With transition-state theory on HSE06-D3(BJ)//r²SCAN+rVV10, we obtain for the reaction O-H* + Hf(NEtMe)4 → O-Hf(NEtMe)3* + HNEtMe (Hf(NEtMe)4 = tetrakis(ethylmethylamido)hafnium) at a full inhibitor layer of butanethiol (bound by BuSH + OH* → C4H9S* + H2O; 3.3 per nm²), less one molecule per cell, on a-HfO₂ (6.7 OH/nm²) (1.19 nm² cell, gas at 10 Pa) (remark: not checked against measurements; one patch of a glass that a learned potential made; with estimated vibrations) an Arrhenius activation energy referenced to the adsorbed state at 250 °C of 0.15 eV, a log10 of the first-order rate constant for reaction of the adsorbed species, in s⁻¹, at 250 °C of 9.6, a log10 of the reverse rate constant in s⁻¹ at 250 °C of 6.6 and a log10 of the reaction probability at 250 °C of -0.3.

With HSE06 on r²SCAN geometries, we obtain for an H atom (neighbours Ga at 1.55 Å (which has 3 O); nearest O at 2.71 and 2.76 Å) at an O vacancy holding one H (charge 0; as H on metal; the missing O was bonded to 3 Ga; nearest metals Ga at 1.9 Å, Ga at 1.9 Å, Ga at 2.0 Å, Ga at 3.6 Å and Zn at 3.7 Å) in amorphous Ga-Zn mixed oxide with a molar Ga-to-Zn ratio of 5:1 (remark: not checked against measurements; a learned potential made the glass; this form is never the stable one in HSE06) a ¹H isotropic hyperfine coupling constant of 92 MHz, a smallest-magnitude principal value of the ¹H hyperfine tensor of 87.0 MHz, a principal value of A(¹H) with the second-largest magnitude of 88.0 MHz and a principal value of A(¹H) with the largest magnitude of 103 MHz.

With r²SCAN, we obtain for Al (Fm3̄m, #225) (under a constant hydrostatic pressure of 8 GPa, in shear on (111) along [11-2], other stresses relaxed, stress and strain counted from the hydrostatic state) (remark: past the first instability in r2SCAN) a d_min(Al–Al) at peak stress (neighbor pairs of the unstrained lattice) of 2.71 Å and a length of the longest original Al–Al bond at the stress maximum of 3.02 Å.

With r²SCAN, we obtain for the (001) APB in intermetallic Pt₃Ti (Pm3̄m, #221) (with a shift of 1/2[110]) (remark: rough) an expansion normal to the fault plane of 0.05 Å.

With LAK on r²SCAN geometries, we obtain for an O atom (bonded to 3 In and 1 Zn; 3.15 Å from the defect) at an O vacancy (charge +2; the missing O was bonded to 1 In and 3 Zn; nearest metals Zn at 2.0 Å, Zn at 2.2 Å, Zn at 2.5 Å, In at 2.6 Å and Zn at 3.4 Å) in amorphous In-Zn mixed oxide with a molar In-to-Zn ratio of 1:1 (remark: such values missed their lab check; a learned potential made the glass) a NQCC C_Q for ¹⁷O of -2.46 MHz.

Calculations on the band of the bend of OH bonded to Hf (2 modes per cell) at the reacting site before the step Hf-O-H* + SiH3(NiPr2) → Hf-O-SiH3* + HNiPr2 (earlier: HfCl4 binds at O-H and loses Cl as HCl, then H2O replaces the grafted group's Cl with OH, releasing HCl (three times)) on α-cristobalite SiO₂(101) with a single-silanol density of 4.9 nm⁻² (1.6 nm² cell) with r²SCAN+rVV10 (remark: such values missed their lab check in r2SCAN+rVV10; less sure, as it couples to atoms that were held) yield a lowest harmonic normal-mode frequency within the band of 625 cm⁻¹ and an upper end of the band's harmonic frequency range of 653 cm⁻¹.

With scalar-relativistic MP2, we obtain for the copper–zirconium neutral-atom pair in isolation (lowest electronic state found, head-on collision, by centre-of-mass energy) (remark: not checked against measurements) a distance of closest approach at 300 eV of 0.808 Å, a distance of closest approach at 1000 eV of 0.604 Å and a distance of closest approach at 3000 eV of 0.4231 Å.

With harmonic transition-state theory on RPBE//rev-vdW-DF2, we obtain for Cl atom transfer from adsorbed SiHCl₃ to the Si-terminated TaSi₂(101̄2) surface, leaving SiHCl₂* (remark: a lower path, on which other bonds change too, may exist) a log10 of the site-normalized backward rate constant in s⁻¹ at unit coverages, 300 °C of 2.9 and a reactive sticking coefficient at 300 °C (log10) of -11.8.

Calculations on a peroxo species hosting self-trapped holes (charge state +2) in amorphous InGaZnO₄ from a 270 K/ps quench (on atoms within a few Å of an O site at the top of the valence band, originally bonded to Zn at 1.94 Å, Zn at 1.99 Å, Zn at 2.00 Å, In at 2.22 Å) with DD-PBE0 (remark: a learned potential made the glass; not checked against measurements, and a related check on crystals missed; one site in one model) yield a (+2/0) level's depth below the conduction band minimum of 2.17 eV and a (+2/0) level relative to the valence band maximum of 1.41 eV.

Calculations on the lithium–iodine neutral-atom pair in isolation (lowest electronic state found, head-on collision, by centre-of-mass energy) with scalar-relativistic PBE0 (remark: not checked against measurements) yield a distance of closest approach at 1 eV of 1.631 Å, a distance of closest approach at 3 eV of 1.542 Å, a distance of closest approach at 10 eV of 1.344 Å, a distance of closest approach at 30 eV of 1.069 Å, a distance of closest approach at 100 eV of 0.772 Å and a distance of closest approach at 300 eV of 0.547 Å.

Calculations on wurtzite GaN containing 16.7 at.% indium relative to total cations ((0001) film at -1% biaxial strain, one quasi-random Ga40In8N48 cell) with LDA (remark: not checked against measurements) yield an open-circuit LA velocity along c, vL^D of 7.75 km s⁻¹.

With LAK + Boltzmann transport with a constant mean free path, we obtain for HfCo₆Ge₆ (hafnium cobalt germanide) (P6/mmm, #191) (r2SCAN structure) (remark: the same calculation in r2SCAN missed its lab check; so anisotropic that a polycrystal's value can lie far from the mean) an ordinary Hall coefficient for B ∥ a and ωcτ ≪ 1 at 295 K (RH < 0 for electrons) of 0.550 ×10⁻¹⁰ m³/C, an ordinary Hall coefficient R0 in the low-field limit (T = 295 K, H ∥ c, negative for electrons) of 4.24 ×10⁻¹⁰ m³/C and an ordinary Hall coefficient R0 in the weak-field limit at 295 K, averaged over directions (negative for electron-like carriers) of 1.78 ×10⁻¹⁰ m³/C.